First-principles data

r2SCAN+SOC run on RuSbAs in P2_1/c, #14 finished: energy separation of the spin-split valence bands = 0.00 meV, valence-band linear Rashba/Dresselhaus spin-splitting coefficient = 0.00 eV Å, spin splitting of the conduction band = 0.00 meV, conduction-band spin-splitting coefficient α = 0.00 eV Å
r2SCAN+SOC run on ordered Ga0.25Al1.75O3 in R-3, #148 finished: energy separation of the spin-split valence bands = 0.00 meV, valence-band linear Rashba/Dresselhaus spin-splitting coefficient = 0.00 eV Å, spin splitting of the conduction band = 0.00 meV, conduction-band spin-splitting coefficient α = 0.00 eV Å
r2SCAN+SOC run on NaAgBe2Cl6 in C2/c, #15 finished: energy separation of the spin-split valence bands = 0.00 meV, valence-band linear Rashba/Dresselhaus spin-splitting coefficient = 0.00 eV Å, spin splitting of the conduction band = 0.00 meV, conduction-band spin-splitting coefficient α = 0.00 eV Å
r2SCAN+SOC run on C11H7Cl2NS in P2_1, #4 finished: energy separation of the spin-split valence bands = 1 meV, spin splitting of the conduction band = 0.00 meV